Simulation summary

gaseous CHFClI, name: chlorofluoroiodomethane by B2GP-PLYP-D3(BJ)//ωB97X-D3(BJ) (remark: not checked against measurements) -> adiabatic EA (anion relaxes to weakly associated fragments) 1.34 eV
gaseous CoOBr2, name: dibromooxocobalt by B2GP-PLYP-D3(BJ)//ωB97X-D3(BJ) (remark: not checked against measurements; the double hybrid and the other functionals disagree) -> adiabatic electron affinity (EA_a) 5.39 eV
gaseous CMe2, name: dimethylcarbon by PBE0-D3(BJ)//ωB97X-D3(BJ) (remark: this method's mean absolute error is over its lab check's limit; a ground state's spin is unsure) -> adiabatic electron affinity (EA_a) 0.40 eV
gaseous AlH2(nPr), name: dihydrido(propyl)aluminium by ωB97M-V//ωB97X-D3(BJ) (remark: not checked against measurements) -> adiabatic electron affinity (EA_a) 0.13 eV, vertical detachment energy (VDE) of the anion 0.78 eV
gaseous InCl(dmp), name: chloro(3-dimethylaminopropyl)indium by ωB97M-V//ωB97X-D3(BJ) (remark: not checked against measurements) -> adiabatic electron affinity (EA_a) 1.67 eV
gaseous OsCp, name: (cyclopentadienyl)osmium by PBE0-D3(BJ)//ωB97X-D3(BJ) (remark: not checked against measurements; a structure keeps a stray imaginary mode; a ground state's spin is unsure) -> adiabatic electron affinity (EA_a) 0.74 eV
gaseous AlHF2, name: difluorohydridoaluminium by ωB97M-V//ωB97X-D3(BJ) (remark: not checked against measurements) -> adiabatic electron affinity (EA_a) 0.40 eV, vertical detachment energy (VDE) of the anion 1.35 eV
gaseous GeH2(OH)2, name: dihydroxygermane by ωB97M-V//ωB97X-D3(BJ) (remark: not checked against measurements; the ion is at best metastable) -> adiabatic electron affinity (EA_a) -0.60 eV, vertical detachment energy (VDE) of the anion 1.05 eV